First-principles data

1. Bi4Ca4O8IBr3 (Cm), -1% biaxial strain in the (010) plane: MACE-MPA-0 (machine-learned potential) energy relative to the unstrained cell 1.335 meV/atom, mean in-plane stress, positive in tension -1.014 GPa
2. Mo2W2Se3Te5 (P3m1), -4.5% biaxial strain in the (0001) plane, other dimensions held: rev-vdW-DF2 energy relative to the unstrained cell 60.43 meV/atom, mean in-plane stress, positive in tension -10.07 GPa
3. AuAgLa2O4 (P-1), +1% uniaxial strain along [010]: PET-MAD-S 1.6 (machine-learned potential) energy relative to the unstrained cell 0.403 meV/atom, uniaxial stress, positive in tension 0.729 GPa
4. Ti2V2C3 (C2/m), -2.25% biaxial strain in the (001) plane, other dimensions held: PET-MAD-S 1.6 (machine-learned potential) energy relative to the unstrained cell 15.92 meV/atom, mean in-plane stress, positive in tension -11.29 GPa
5. RhHfP (Pnma), +3% biaxial strain in the (001) plane: HSE06 energy relative to the unstrained cell 30.83 meV/atom, mean in-plane stress, positive in tension 10.51 GPa
6. AlScY2O6 (R-3), +0.8% uniaxial strain along [0001]: LDA energy relative to the unstrained cell 0.547 meV/atom, uniaxial stress, positive in tension 1.981 GPa
7. SnMg6O8 (Fm-3m), -1.5% biaxial strain in the (001) plane: PBEsol energy relative to the unstrained cell 4.149 meV/atom, mean in-plane stress, positive in tension -4.113 GPa
8. BiSc4Se3 (Pmmm), -1.2% uniaxial strain along [010]: PET-OMat-S (machine-learned potential) energy relative to the unstrained cell 1.649 meV/atom, uniaxial stress, positive in tension -1.999 GPa
9. BiSnInAg3 (R3), +1.5% shear strain between [0001] and [1-100]: PBEsol (remark: doubtful: the cells may differ in a second way, such as a distortion that only some of them made, so their differences needn't come from the stated change) energy relative to the unstrained cell -0.043 meV/atom, shear stress 0.019 GPa
10. NiPtBi3 (P21/m), +1.5% uniaxial strain along [001]: PET-OMAD-S (machine-learned potential) energy relative to the unstrained cell 0.885 meV/atom, uniaxial stress, positive in tension 0.849 GPa
11. GaInAs2 (P3m1), +2.4% biaxial strain in the (10-10) plane: PBEsol energy relative to the unstrained cell 10.27 meV/atom, mean in-plane stress, positive in tension 2.729 GPa
12. MgTeMoO6 (P21212), +2% biaxial strain in the (001) plane: r2SCAN+rVV10 energy relative to the unstrained cell 6.712 meV/atom, mean in-plane stress, positive in tension 4.321 GPa